First-principles data

At the r²SCAN with a full core hole level, a hydroxyl's O at interstitial H (charge +1) in amorphous InGaZnO4 (remark: such values missed their lab check; a learned potential made the glass; some sites aren't minima in HSE06; some sites include a lasting rearrangement of the glass) shows an onset of the O K-edge absorption (where the cross-section reaches 0.25 Mb, with 1 eV broadening, calibrated to ZnO's measured peak, mean over the 11 sites where it's bonded to 1 In and 2 Zn) of 533.68 eV, a centroid of the O K-edge absorption (over 528 to 548 eV, with 1 eV broadening, calibrated to ZnO's measured peak, mean over 61 sites) of 539.42 eV, a centroid of the O K-edge absorption (over 528 to 548 eV, with 1 eV broadening, calibrated to ZnO's measured peak, lowest of 61 sites) of 538.96 eV, a centroid of the O K-edge absorption (over 528 to 548 eV, with 1 eV broadening, calibrated to ZnO's measured peak, highest of 61 sites) of 540.09 eV, a scatter (1σ) of the centroid of the O K-edge absorption (over 61 sites) of 0.24 eV and a centroid of the O K-edge absorption (over 528 to 548 eV, with 1 eV broadening, calibrated to ZnO's measured peak, mean over the 4 sites where it's bonded to 1 Ga and 1 Zn) of 539.35 eV.